Simulation summary

According to r2SCAN+rVV10 on rev-vdW-DF2 geometries, an ordered monolayer of the carboxylic acid C7H6O2 (R-COOH → RCOO* + H*, R = phenyl, H* on a surface anion) on bare anatase TiO2(101) slab (remark: this kind of calculation missed its lab check; at one density or more, protons moved, so the layer isn't quite the equation's product) has a coverage Γ of lowest E per molecule (tested at 2.58, 3.45 and 5.17) of 3.45 molecules/nm².
At the HSE06 at r2SCAN's lattice level, substitutional C next to N in an interstitial position in Si-I (charge 0, C1 symmetry, local vibrational mode: the 3rd highest of 5, mainly a stretch of Si-C) shows a harmonic vibrational frequency (64-site supercell, single k-point) of 688 cm-1.
At the HSE06+rVV10 on r2SCAN+rVV10 geometries level, one Na atom on free-standing graphene with a four-atom hole (one C and its three neighbours) whose 6 rim atoms each carry one H (remark: not checked against measurements) shows an out-of-plane migration barrier through the layer from the landing site of 0.73 eV.
At the RPBE//rev-vdW-DF2 level, the elementary step C6H6* + O* → cyclo-CCHCHCHCHCH* + OH* over Mo(110) (remark: not checked against measurements) shows a reaction energy at infinite separation of the adsorbed species of 1.34 eV.
According to transition-state theory on r2SCAN+rVV10, the reaction CH3* + H* → CH4(g) (recombinative desorption) at two neighbouring top atoms (Ga-CH3 and Ga-H) on otherwise hydrogen-covered In0.25Ga0.75N(0001) surface (75% H coverage of the top-layer atoms, lateral cell area 1.11 nm²) (remark: this method missed its lab check on barriers; one random arrangement of the alloy) has a log10 of the rate coefficient for crossing the barrier, in s⁻¹, at 700 °C of 0.8, a log10 of the rate coefficient for crossing the barrier, in s⁻¹, at 900 °C of 2.9 and a log10 of the rate coefficient for crossing the barrier, in s⁻¹, at 1100 °C of 4.4.
According to r2SCAN+rVV10 with HSE06 band edges, Al in an interstitial position in 2H-WSe2 (remark: a lower state may be missing; such peaks were too low in GaN) has a PL peak position for radiative electron capture by the +2 charge state of 1.12 eV.
According to transition-state theory on rev-vdW-DF2//r2SCAN+rVV10, the reaction O-[C4H12NSi]* + Ru(EtCp)(dmpd) → O-Ru(EtCp)* + [C4H12NSi]dmpd (Ru(EtCp)(dmpd) = (2,4-dimethylpentadienyl)(ethylcyclopentadienyl)ruthenium) at a full inhibitor layer of bis(dimethylamino)dimethylsilane (bound by SiMe2(NMe2)2 + H* → SiC4H12N* + C2H7N; 0.7 per nm²) on SiOCH, modeled as methylated amorphous SiO2 with 2.8 Si-CH3 and 1.4 OH per nm² (supercell area 1.45 nm², p_gas = 10 Pa) (remark: not checked against measurements; a higher saddle may lie on the way; one patch of a glass that a learned potential made; the slab may have a lower form; with estimated vibrations) has a log10 of the net rate per site in s⁻¹ at 150 °C, for this reaction in the absence of competing ones of -33.0, a log10 of the net rate per site in s⁻¹ at 250 °C, for this reaction in the absence of competing ones of -27.0 and a log10 of the net rate per site in s⁻¹ at 350 °C, for this reaction in the absence of competing ones of -22.8.
According to hybrid DFT (HSE06), a Ga vacancy near the interface of Al2O3 on GaN(0001) (GaN (0001) Ga-face against Al2O3, interface 1, 0.8 Å into GaN, site bonded to 3 N + 1 O) (remark: one site in one model; a metastable level; the defect moves or rebonds away from this site; includes a wider rearrangement of the stack; not converged with the cell's size; a broken-symmetry spin state; this method missed its lab check) has an Et − Ev (+1/0), GaN of 1.92 eV, an E_CBM(GaN) − ε(+1/0) of 1.29 eV, a thermodynamic charge-state transition energy (+1/0) measured from the valence band top of amorphous Al2O3 of 2.34 eV and an E_CBM(a-Al2O3) − ε(+1/0) of 3.10 eV.
According to scalar-relativistic r2SCAN, a neutral Cr atom interacting with a neutral Bi atom in vacuum (collision treated classically, repulsive wall only, lowest state found, as a function of relative translational energy) (remark: not checked against measurements) has an elastic momentum-transfer cross section Qm at 100 eV of 5.01 Å², an elastic momentum-transfer cross section Qm at 300 eV of 3.10 Å², an elastic momentum-transfer cross section Qm at 1000 eV of 1.67 Å² and an elastic momentum-transfer cross section Qm at 3000 eV of 0.903 Å².
At the transition-state theory on r2SCAN-D4//PBE0-D3(BJ) level, the gas-phase reaction ScEt3 → ScHEt2 + C2H4 (remark: not checked against measurements; the saddle lies below the separated products) shows a log10(k∞/s⁻¹) at 200 °C of 3.5, a log10(k∞/s⁻¹) at 300 °C of 5.2 and a log10(k∞/s⁻¹) at 400 °C of 6.3.
According to r2SCAN with HSE06 band edges, Pb replacing Si in Si2ON2 (Cmc21, no. 36) (each chemical potential set to the energy per atom of the pure element) (remark: not converged with the cell's size; not checked against measurements) has a formation energy with the Fermi level at midgap of 7.33 eV and a favored charge state for the Fermi level at the gap center of 0.00 e.
At the B3LYP-D4/C-PCM level, the second intermediate in the aqueous cleavage of the Si-O bond of SiF3-OB(OH)2 (a cluster model of borosilicate glass) by F⁻ (3 further explicit waters, etchant at 1 mol/L, associative path; at this point: adduct) shows a Si–O distance to the leaving group of 1.724 Å.
According to DFT (r2SCAN), an oxygen vacancy in a stack of (001)-oriented monoclinic HfO2 between two TaN(001) electrodes (site coordinated to 2 Hf and 1 Ta, 1.9 Å from the electrode's surface plane at interface 2, 7.5×10¹³ cm⁻²) (remark: one site in one model; includes another atom's leaving its site; only its sign was checked against measurements) has a ΔΦe, positive for increasing effective work function of -0.06 eV.
According to RPBE//rev-vdW-DF2, the reaction CH3C(CH2)CH3* → CH3C(CH2)CH2* + H* on Ru(10-11) has a forward barrier Ea,fwd, referenced to the adsorbed reactant of 0.35 eV and an energy of the activated complex relative to the reactant in the gas phase of 0.00 eV.
According to r2SCAN with HSE06 band edges, Si replacing Be in alpha-BeO (under the most favourable growth conditions for the dopant, Δμ_Si = 0 eV and Δμ_Be = -1.37 eV relative to the elemental phases) (remark: an unsure finite-size correction; not checked against measurements) has a charge-state +2 formation energy (EF at the VB maximum) of -6.66 eV, a charge-state -3 formation energy (EF at the VB maximum) of 30.73 eV and a formation energy with the Fermi level at midgap of 2.91 eV.
According to r2SCAN+rVV10, Cl2 adsorbate on a bare m-ZrO2(-111) slab (0.75 intact molecules per nm²) (remark: not checked against measurements; at best metastable, as a reacted form is lower in r2SCAN+rVV10) has an adsorption energy (negative if bound) of -0.74 eV.
At the r2SCAN with HSE06 band edges level, interstitial Mo in ferroelectric LiTaO3 (R3c) (remark: a lower state may be missing; an unsure finite-size correction; the guest may have taken a host atom's site) shows a zero-phonon line (ZPL) for hole capture at q = +4 of 2.73 eV, a structural relaxation energy after a defect of charge +4 captures a hole of 1.02 eV, a ⟨ħω⟩ (h⁺ capture, initial q = +4) of 71 meV, a HR factor S, lower limit (h⁺ capture, charge state +4) of 14.4, a classical hole capture barrier (q = +4) of 0.72 eV and a PL band width W(300 K) for hole capture by the +4 state of 0.67 eV.
At the a collision-limit estimate on CCSD(T)//PBE0-D3(BJ) level, the gas-phase reaction Cu(acac)(PH3) → Cu(acac) + PH3 (acac: acetylacetonato) (remark: not checked against measurements) shows an upper bound on log10(k∞/s⁻¹) at 200 °C of 2.0, an upper bound on log10(k∞/s⁻¹) at 300 °C of 4.5 and an upper bound on log10(k∞/s⁻¹) at 400 °C of 6.3.
According to r2SCAN+rVV10, tricarbonyl(2,3-dimethylbutadiene)ruthenium adsorbed on a full inhibitor layer of acetic acid (bound by AcOH → C2H3O2* + ½ H2; 6.7 per nm²), less one molecule per cell, on Cu(111) (clean surface) (slab cell with a surface area of 1.48 nm²) (remark: the inhibitors move aside, over an unknown barrier) has a d_min(H_molecule–H_inhibitor) of 2.08 Å, a precursor Ru height relative to the top of the undisturbed layer (highest heavy atom) of 2.8 Å and a net charge of the adsorbed molecule by Bader charge analysis of 0.00 e.
According to r2SCAN+rVV10 with HSE06 band edges, Ce on W's site in 2H-WS2 (P63/mmc) (remark: not converged with the cell's size; less sure for a partly filled d or f shell; a lower state may be missing; not checked against measurements) has a trap level Et − Ev (0/-) of 0.34 eV and a trap depth Ec − Et (0/-) of 1.24 eV.
At the LAK level, FeB-type ZrSi (relaxed using the r2SCAN functional, b the shortest axis and a the longest) shows an areal ballistic conductance for transport normal to the (111) plane of 0.240 ×10¹⁵ S/m².
At the LAK on r2SCAN geometries level, an O atom (bonded to 2 In, 1 Ga and 1 Zn; 3.99 Å from the defect) at interstitial H (charge -1; as H on metal; nearest metals In at 1.8 Å, Zn at 1.8 Å, In at 3.0 Å, Zn at 3.1 Å and Zn at 3.2 Å) in a-In–Ga–Zn–O with cation ratio In:Ga:Zn = 2:1:2 (remark: such values missed their lab check; a learned potential made the glass; usually not the lowest form at this charge) shows a C_Q(¹⁷O) of -2.09 MHz.
At the DFT (r2SCAN) level, Fe replacing Ga in wurtzite GaN (charge state 0, 5 unpaired spins) shows an on-site force constant of Fe along the softest direction of 17.2 eV/Å², a Fe self-force constant in the principal direction of intermediate stiffness of 17.8 eV/Å² and an on-site force constant of Fe along the stiffest direction of 17.8 eV/Å².
According to r2SCAN + Landauer transport, the fcc Rh/CsCl-type RhAl interface with (111)/(110) orientation (bottom-to-top order, commensurate at 10:5 surface unit cells, ≤2.4% strain, close-packed directions aligned) (remark: this method missed its lab check on sharp joins of pure metals; an idealized interface; it has moments that may be an artifact) has a Sharvin-corrected specific resistance of 2.29 fΩ m², a R̄ (incident from bottom Rh) of 88.0 %, a mean electron reflection probability for incidence from the upper RhAl of 34.3 % and a G/A (Landauer) of 0.2664 ×10¹⁵ S/m².
At the a mean-field microkinetic model on r2SCAN+rVV10//rev-vdW-DF2 (worse than guessing on published processes) level, AB-type thermal ALD of CoSi (A = Co(acac)3, B = SiH3N(CH3)2) on the Co,Si-terminated CoSi(100) surface (doses: 10 Pa for 2 s then 100 Pa for 10 s, with 5 s purges, acac: acetylacetonate) (remark: this model missed its lab check; the model has no sink for the precursor's carbon, so any that stays limits growth; the slab's lower magnetic state isn't used; no growth of CoSi, with solid SiC favoured; that may be false, as this functional puts deposition too far uphill) shows a net Co GPC at 400 °C of 0.00 atoms/nm² and a net Si GPC at 400 °C of 0.00 atoms/nm².
At the r2SCAN+rVV10 level, bare C54-TiSi2(001) (in the lower form that is left once adsorbed atomic Br is removed) (remark: the clean slab may have lower forms; the thin slab distorts; the surface is metastable, as it has a lower form) shows an E_vac − EF of 4.21 eV.
According to r2SCAN+rVV10, the reaction N-H* + RuO4 → N-RuO3(OH)* on amorphous Si3N4 with 4.3 NH2 and 4.3 NH per nm² (1.16 nm² cell) (remark: one patch of a glass that a learned potential made; the slab has a lower form) has a q_Bader of the reacting H atom at the transition state of 0.56 e, a q_Bader of the reacting Ru atom at the transition state of 2.17 e and a q_Bader of the reacting O atom at the transition state of -0.91 e.
At the PBEsol on r2SCAN geometries level, Co replacing Hf in HfN (Fm-3m, no. 225) (remark: not checked against measurements) shows a Co impurity formation energy, referenced to bulk Co and bulk Hf of 3.84 eV.
According to PBEsol ΔSCF on r2SCAN geometries, interstitial O next to interstitial O in InGaZnO4 (P2/m, no. 10) (Ga and Zn ordered in rows, charge -2, on the O site with 2 Ga at 1.89 to 1.90 Å and 2 Zn at 1.99 to 2.34 Å, atom: O with 1 O at 1.50 Å, 1 Ga at 1.91 Å and 2 Zn at 2.08 to 2.23 Å, part of the defect) (remark: such values missed their lab check; less sure, as charge may have moved towards the hole) has an O 1s binding energy minus its site-averaged value in the defect-free lattice of 0.80 eV.
According to harmonic transition-state theory on rev-vdW-DF2, the reaction Al(Me-amd)I2* → AlI2* + Me-amd* on Al/Ir-terminated IrAl(110) (Me-amd: N,N'-dimethylacetamidinate) (remark: this method missed its lab check on barriers; an adsorbate has partly split) has a decadic logarithm of the forward rate coefficient in s⁻¹ at 200 °C of 10.0, a decadic logarithm of the forward rate coefficient in s⁻¹ at 300 °C of 10.5 and a decadic logarithm of the forward rate coefficient in s⁻¹ at 400 °C of 10.9.
According to B2GP-PLYP-D3(BJ)//ωB97X-D3(BJ), the gas-phase dissociative electron attachment e⁻ + TaCl4I → TaCl4⁻ + I (remark: not checked against measurements; includes a large, rough spin-orbit shift; a ground state's spin is unsure) has a thermochemical threshold at 0 K of 0.66 eV.
At the DFT (LDA) level, B-substituted wurtzite GaN (16.7% cation-site substitution) ((0001) thin film, in-plane biaxial strain -1%, one Ga40B8N48 quasirandom supercell, homogeneous ferroelectric switching along the path through the planar h-BN-like configuration) (remark: not checked against measurements) shows a ΔEsw (switching barrier) of 462.3 meV per formula unit and an end-point energy difference of the switching path (final minus initial) at fixed dopant arrangement of 3.3 meV per formula unit.